Formula	Space group	Case	Functional	Remark	Result
RuAl	Pm-3m	random substitution of ruthenium by copper, 11.8 per 100 lattice sites, or 24% of the Ru sites	r²SCAN on PBEsol geometries	-	DOS at E<sub>F</sub> 0.35 states/(eV atom)
NiAl	Pm-3m	free-standing 0.61 nm thick (110) film, 3 atomic layers, with 8.6 N atoms/nm² adsorbed in an ordered layer on the top face	RPBE on rescaled r²SCAN geometries	-	electronic density of states D(E<sub>F</sub>) per atom of the conducting material 0.634 states/(eV atom)
amorphous Rh80N20	-	melt-quenched	GGA-PBEsol	some light atoms bonded to each other; a learned potential made the glass	DOS at E<sub>F</sub> 1.2 states/(eV atom)
Rh	Fm-3m	free-standing 0.67 nm thick (110) film, 5 atomic layers	PBEsol on rescaled r²SCAN geometries	functionals differ widely on its moments	DOS at E<sub>F</sub> 2.05 states/(eV atom)
Au	Fm-3m	free-standing 1.32 nm diameter [100] nanowire, 32 atoms per repeat	r²SCAN	-	DOS at E<sub>F</sub> 0.325 states/(eV atom)
TiSi<sub>2</sub>	Fddd	random substitution of silicon by boron, 11.9 per 100 lattice sites, or 18% of the Si sites	r²SCAN on PBEsol geometries	-	DOS at E<sub>F</sub> 0.40 states/(eV atom)
IrAl	Pm-3m	free-standing [100] NW (diameter 0.48 nm), 4 atoms per repeat, as Al2Ir2	RPBE on rescaled r²SCAN geometries	-	DOS at E<sub>F</sub> 0.339 states/(eV atom)
Al	Fm-3m	random substitution of aluminum by silicon, 5.8 per 100 lattice sites	r²SCAN on PBEsol geometries	-	DOS at E<sub>F</sub> 0.38 states/(eV atom)
CoSi	P213	free-standing 0.65 nm diameter [100] nanowire, 14 atoms per repeat, as Co7Si7	PBEsol on rescaled r²SCAN geometries	partly reconstructed from the ideal cut	DOS at E<sub>F</sub> 0.824 states/(eV atom)
amorphous-phase W<sub>45</sub>B<sub>30</sub>N<sub>25</sub>	-	melt-quenched	LDA on PBEsol geometries	some light atoms bonded to each other; a learned potential made the glass	DOS at E<sub>F</sub> 0.34 states/(eV atom)
Pd<sub>2</sub>Si	P-62m	free-standing [0001] NW (diameter 0.45 nm), 4 atoms per repeat, as Pd2Si2	PBEsol on rescaled r²SCAN geometries	partly reconstructed from the ideal cut	N(E<sub>F</sub>) (with broadening, E<sub>F</sub> within the gap) 0.0023 states/(eV atom)
MoSi2	I4/mmm	randomly placed interstitial H atoms, 5.8 per 100 lattice sites	GGA-PBEsol	-	DOS at E<sub>F</sub> 0.20 states/(eV atom)
NiSi<sub>2</sub>	Fm-3m	random substitution of silicon by carbon, 5.8 per 100 lattice sites, or 9% of the Si sites	r²SCAN on PBEsol geometries	many defects may have changed form on relaxing	DOS at E<sub>F</sub> 0.25 states/(eV atom)
PtAl	P2<sub>1</sub>3	freestanding 1.22-nm-thick (100)-oriented thin film, 10 atomic layers, both faces Al/Pt-terminated and cut 0.92 Å above the next Al/Pt layer	PBEsol + non-self-consistent spin-orbit coupling on rescaled r²SCAN geometries	-	DOS at E<sub>F</sub> 0.238 states/(eV atom)
Ir	Fm-3m	freestanding 0.67-nm-thick (111)-oriented thin film, 3 atomic layers, with 7.8 F atoms/nm² adsorbed in an ordered layer on the top face	r²SCAN	-	electronic density of states D(E<sub>F</sub>) per atom of the conducting material 0.987 states/(eV atom)
Pt	Fm-3m	freestanding 4.98-nm-thick (111)-oriented thin film, 22 atomic layers	GGA-PBEsol	-	DOS at E<sub>F</sub> 2.02 states/(eV atom)
Nb	Im-3m	free-standing 1.24 nm diameter [111] nanowire, 19 atoms per repeat	PBEsol + non-self-consistent spin-orbit coupling on rescaled r²SCAN geometries	functionals differ widely on its moments	DOS at E<sub>F</sub> 1.25 states/(eV atom)
Mo<sub>2</sub>N	I4<sub>1</sub>/amd	random substitution of nitrogen by oxygen, 3.1 per 100 lattice sites, or 9% of the N sites	r²SCAN on PBEsol geometries	the perfect host distorts too; even the perfect host changes shape in PBEsol, so it may not keep this structure	DOS at E<sub>F</sub> 0.56 states/(eV atom)
Os	P6<sub>3</sub>/mmc	freestanding 0.41-nm-thick (11-20)-oriented thin film, 3 atomic layers	PBEsol on rescaled r²SCAN geometries	functionals differ widely on its moments	DOS at E<sub>F</sub> 1.37 states/(eV atom)
CuAl<sub>2</sub>	I4/mcm	random substitution of copper by aluminum, 6.2 per 100 lattice sites, or 19% of the Cu sites	GGA-PBEsol	-	DOS at E<sub>F</sub> 0.29 states/(eV atom)
PtSi	Pnma	free-standing [001] NW (diameter 0.62 nm), 12 atoms per repeat, as Pt6Si6	PBEsol on rescaled r²SCAN geometries	partly reconstructed from the ideal cut	N(E<sub>F</sub>) (with broadening, E<sub>F</sub> within the gap) 0.220 states/(eV atom)
TiN	Fm-3m	randomly placed Cl atoms on N sites, 2.9 per 100 lattice sites, or 6% of the N sites	r²SCAN on PBEsol geometries	-	DOS at E<sub>F</sub> 0.42 states/(eV atom)
Mo	Im-3m	free-standing [100] NW (diameter 0.44 nm), 3 atoms per repeat	RPBE on rescaled r²SCAN geometries	partly reconstructed from the ideal cut	DOS at E<sub>F</sub> 0.662 states/(eV atom)
Al<sub>3</sub>Nb	I4/mmm	random distribution of niobium vacancies, D022 structure, 12.0 per 100 lattice sites, or 48% of the Nb sites	LDA on PBEsol geometries	a cell changed shape, which a film might not allow	DOS at E<sub>F</sub> 0.38 states/(eV atom)
Ru<sub>2</sub>Si	Pnma	freestanding 0.62-nm-thick (001)-oriented thin film, 10 atomic layers, both faces Si-terminated and cut 0.24 Å above the next Ru layer	PBEsol on rescaled r²SCAN geometries	-	DOS at E<sub>F</sub> 0.692 states/(eV atom)
W	Im-3m	free-standing 0.67 nm thick (110) film, 3 atomic layers	PBEsol + non-self-consistent spin-orbit coupling on rescaled r²SCAN geometries	-	DOS at E<sub>F</sub> 0.956 states/(eV atom)
WSi<sub>2</sub>	I4/mmm	freestanding 0.68-nm-thick (110)-oriented thin film, 3 atomic layers, with 5.6 N atoms/nm² adsorbed in an ordered layer on the top face	PBEsol + non-self-consistent spin-orbit coupling on rescaled r²SCAN geometries	-	electronic density of states D(E<sub>F</sub>) per atom of the conducting material 0.732 states/(eV atom)
IrSi	Pnma	free-standing [100] NW (diameter 0.95 nm), 28 atoms per repeat, as Ir14Si14	PBEsol on rescaled r²SCAN geometries	-	DOS at E<sub>F</sub> 0.630 states/(eV atom)
Ta	Im-3m	free-standing [100] NW (diameter 0.65 nm), 6 atoms per repeat	RPBE on rescaled r²SCAN geometries	-	DOS at E<sub>F</sub> 1.48 states/(eV atom)
Al<sub>3</sub>Ir	P6<sub>3</sub>/mmc	atomic site-swapping disorder, long-range order parameter 0.00, where 1 is ordered and 0 random	GGA-PBEsol	the perfect host distorts too; the lattice partly rebuilt itself on relaxing; a cell changed shape, which a film might not allow; not fully relaxed	DOS at E<sub>F</sub> 0.30 states/(eV atom); E − E<sub>perfect</sub> per atom 0.219 eV atom⁻¹
CoAl	Pm-3m	free-standing [100] NW (diameter 0.45 nm), 4 atoms per repeat, as Al2Co2	RPBE on rescaled PBEsol geometries	-	DOS at E<sub>F</sub> 0.661 states/(eV atom)
Ru	P6<sub>3</sub>/mmc	freestanding 1.22-nm-thick (11-20)-oriented thin film, 9 atomic layers	PBEsol on rescaled r²SCAN geometries	functionals differ widely on its moments	DOS at E<sub>F</sub> 1.12 states/(eV atom)